{"compound": "ZrIr3B2", "space_group": "P6/mmm", "method": "DFT (r2SCAN)", "density [g/cm3]": 14.78, "decomposition energy ΔEd (compound minus competing phases) [meV/atom]": 63, "E_coh per atom [eV/atom]": 7.22, "DOS at EF [per eV per atom]": 0.35}
{"compound": "CsReCl4", "space_group": "C2/c", "method": "r2SCAN+rVV10", "heat of formation [eV/atom]": -1.2}
{"compound": "TiMnCo", "space_group": "Imma", "method": "DFT (PBE)", "volume [Å3/atom]": 13}
{"compound": "perovskite NdCuO3", "space_group": "Pnma", "method": "DFT (r2SCAN)", "heat of formation [eV/atom]": -2.2}